NaZnSc(SO4)3 (space group R3c) was studied in HSE, where its calculated Eg (direct) equals 6.46 eV and its calculated fundamental gap including spin–orbit effects equals 6.46 eV.
Li3MnF5 (space group P-1) was studied in r2SCAN+U, where its calculated Eg (direct) equals 4.65 eV.
NbClF8 (space group Pcca) was studied in HSE, where its calculated Eg (direct) equals 5.55 eV and its calculated fundamental gap including spin–orbit effects equals 5.55 eV.
Within HSE, AgMn2InS4 (space group I-42m) is found to have a calculated Eg (direct) of 2.64 eV.
Within r²SCAN, IrAsSe (space group P2_13) is found to have a calculated Eg (direct) of 2.07 eV and a calculated fundamental gap including spin–orbit effects of 1.58 eV.
Within r²SCAN, Tl3Sc2US6 (space group C2/m) is found to have a calculated Eg (direct) of 0.45 eV and a calculated fundamental gap including spin–orbit effects of 0.28 eV.
Within r2SCAN+rVV10, C14H13N3O3S (space group P2_1) is found to have a calculated Eg (direct) of 3.70 eV.
KLiCu2Te2 (space group C2/m) was studied in r²SCAN, where its calculated Eg (direct) equals 0.77 eV and its calculated fundamental gap including spin–orbit effects equals 0.72 eV.
Within HSE, CsKSiSeS2 (space group C2/m) is found to have a calculated Eg (direct) of 3.61 eV and a calculated fundamental gap including spin–orbit effects of 3.49 eV.
Within HSE, Na2YbGeO4 (space group I-42m) is found to have a calculated Eg (direct) of 1.19 eV, a calculated fundamental gap including spin–orbit effects of 0.69 eV and a calculated min. direct gap (incl. SOC) of 0.95 eV.
Cd3Te2Se (space group Cc) was studied in HSE, where its calculated Eg (direct) equals 1.47 eV, its calculated fundamental gap including spin–orbit effects equals 1.23 eV and its calculated min. direct gap (incl. SOC) equals 1.23 eV.
Within HSE, LaEuCuO4 (space group I4mm) is found to have a calculated Eg (direct) of 2.73 eV.